Computed values

According to HSE06, As on N's site in wurtzite GaN (space group P63mc) (charge +1, spin 1/2, about C1 symmetry, nucleus: Ga with 3 N at 1.91 to 1.93 Å and 1 As at 2.31 Å, 2.31 Å from the atom with the most spin) (remark: the isotropic part lacks core polarization) has a gallium-69 hyperfine parameter along the principal axis of weakest coupling of -35.8 MHz, a ⁶⁹Ga principal hyperfine coupling constant (second largest in magnitude) of -79.9 MHz and a ⁶⁹Ga principal hyperfine coupling constant (largest in magnitude) of -81.3 MHz.